Simulation summary

amorphous SiO2 with 4.1 OH per nm², dimethylbis(methylcyclopentadienyl)hafnium adsorbed on a full inhibitor layer of (dimethylamino)trimethylsilane (bound by SiMe3(NMe2) + H* → SiC3H9* + C2H7N; 2.8 per nm²), 1.45 nm² cell by transition-state theory on optB88-vdW//r2SCAN+rVV10 (remark: not checked against measurements; one patch of a glass that a learned potential made; the slab has a lower form; with estimated vibrations) → log10 of the rate constant of molecular desorption in s⁻¹ (150 °C) 9.2, log10 of the rate constant of molecular desorption in s⁻¹ (250 °C) 11.0, log10 of the rate constant of molecular desorption in s⁻¹ (350 °C) 12.1
single Mo atom adsorbed on a pseudomorphic Pd bilayer on Ru(0001) by transition-state theory on r2SCAN+rVV10 (remark: not checked against measurements; functionals disagree on its spin; the added element's arrangement is assumed; only a scale, as the barrier is under 3 kT) → rate per path of hopping in the easiest direction (250 °C) 2.1e+11 s⁻¹, rate per path of hopping in the easiest direction (400 °C) 3.6e+11 s⁻¹
gaseous C6F6, name: hexafluorobenzene by ωB97M-V//ωB97X-D3(BJ) → vertical ionization energy 10.06 eV, adiabatic ionization energy 9.68 eV, adiabatic electron affinity 0.43 eV
amorphous oxide with a metal composition of In:Ga:Zn = 2:1:3, Zn atom (bonded to 4 O at 1.92 to 2.14 Å), non-defective cell, melt-quench realization 1 by r2SCAN with semicore states (remark: such values missed their lab check; a learned potential made the glass) → quadrupole coupling C_Q of ⁶⁷Zn 24.6 MHz
reduced-density amorphous InGaZnO4 (ρ = 5.53 g cm⁻³), O atom (bonded to 2 In and 1 Ga at 1.85 to 2.13 Å), non-defective cell, melt-quench realization 2 by HSE06 on r2SCAN geometries (remark: such values missed their lab check; a learned potential made the glass) → quadrupole coupling C_Q of ¹⁷O 5.20 MHz
W on the Co site at the Σ11 (113)[1-10] symmetric tilt grain boundary in fluorite CoSi2, replacing Co at the most compressed boundary site, coverage of one solute atom per 0.94 nm² by r²SCAN (remark: not checked against measurements; the solute relaxes over 1 Å off that site) → segregation energy from a substitutional site in bulk CoSi2 (negative if bound) -0.10 eV
Si–Si hydrolysis of SiH2(SiH3)-SiH3 (silicon cluster model, aqueous, HF-assisted), adduct-free direct pathway, 1 M etchant, 3 added explicit waters by DLPNO-CCSD(T)/CBS//B3LYP-D4 plus ωB97M-V/SMD solvation (remark: this method missed its lab check; the change with temperature is unreliable) → log10 of the Eyring rate per bond in s⁻¹ (80 °C, 1 mol/L of etchant) -11.5
gas-phase negative ion formation via e⁻ + CF3CF2CHF2 → CHF2CFCF3 + F⁻, parent molecule: 1,1,1,2,2,3,3-heptafluoropropane by PBE0-D3(BJ)//ωB97X-D3(BJ) (remark: not checked against measurements) → thermochemical threshold energy at 0 K 1.56 eV
*CCHCHCHCC → *CCCHCHCC + *H over Mo(321) by harmonic transition-state theory on r2SCAN+rVV10//rev-vdW-DF2 (remark: the same calculation in rev-vdW-DF2 missed its lab check on barriers) → log10 of the forward rate constant in s⁻¹ (200 °C) 4.2, log10 of the forward rate constant in s⁻¹ (300 °C) 5.8, log10 of the forward rate constant in s⁻¹ (400 °C) 7.0, log10 of the backward rate constant in s⁻¹ (300 °C, per site at unit coverages) 1.8
dissociative ionization of gas-phase GaCl3(PH3) by electron impact to give GaCl2(PH3)⁺ + Cl + 2e⁻ by ωB97M-V//ωB97X-D3(BJ) (remark: not checked against measurements) → thermochemical threshold energy at 0 K 11.06 eV
amorphous In-Ga-O with In:Ga = 2:1, O atom (bonded to 3 In and 1 Ga; 3.16 Å from the defect) at interstitial H (charge -1; as H on metal; nearest metals In at 1.9 Å, Ga at 2.4 Å, In at 2.6 Å, Ga at 2.9 Å and In at 3.0 Å) by r²SCAN (remark: such values missed their lab check; a learned potential made the glass; usually not the lowest form at this charge) → quadrupole coupling C_Q of ¹⁷O -3.84 MHz, field-gradient asymmetry η 0.80
V_O in a TiN(001)/a-ZrO2/TiN(001) stack, 4-fold Zr-coordinated site in a-ZrO2, 7.9 Å from the electrode's outermost plane at interface 1, 8.6×10¹³ cm⁻² by HSE06 (remark: one site in one model; only metastable here; includes a wider rearrangement of the stack; a lone defect's would differ; far spins add noise; not checked against measurements) → formation energy at the electrode's Fermi level (against O2 molecules) 5.47 eV, scavenging energy to move this site's O into the electrode (negative if favourable) (between the electrode's inner atoms) 7.04 eV, scavenging energy to move this site's O into the electrode (negative if favourable) (in a vacancy of N that the electrode already has) 1.45 eV
dissociative ionization of gas-phase SiClBr2 by electron impact to give SiClBr⁺ + Br + 2e⁻ by B2GP-PLYP-D3(BJ)//ωB97X-D3(BJ) (remark: not checked against measurements) → thermochemical threshold energy at 0 K 11.50 eV
gaseous SiHI2, name: diiodosilyl radical by ωB97X-D3(BJ) → Hirshfeld charge on the Si atom 0.17 e, Hirshfeld charge on the H atom -0.05 e, Hirshfeld charge on each I atom -0.06 e, Hirshfeld spin population on the Si atom 0.65, Hirshfeld spin population on the H atom 0.06, Hirshfeld spin population on each I atom 0.14
Mn transport along the Σ9 (221) symmetric [1-10]-tilt grain boundary in face-centered cubic Cu by PBEsol (remark: the same calculation in r2SCAN missed its lab check) → migration barrier of the pair of substitutional Mn and a vacancy on Cu sites (along [1-10]) 0.73 eV, migration barrier of the pair of substitutional Mn and a vacancy on Cu sites (along [11-4]) 0.77 eV
amorphous oxide with a metal composition of In:Ga:Zn = 1:2:1, Zn atom (neighbours O at 1.84, 1.91 and 1.99 Å; nearest metal Ga at 2.73 Å; 2.0 Å from the defect) at an O vacancy (charge +1; the missing O was bonded to 1 In, 1 Ga and 1 Zn; nearest metals In at 1.9 Å, Zn at 2.0 Å, Ga at 2.6 Å, Ga at 3.7 Å and Ga at 3.9 Å) by HSE06 on r2SCAN geometries (remark: a learned potential made the glass; this form is never the stable one in HSE06) → net s spin on the atom (in its PAW sphere) -0.003 electrons, net p spin on the atom (in its PAW sphere) 0.009 electrons, net d spin on the atom (in its PAW sphere) 0.023 electrons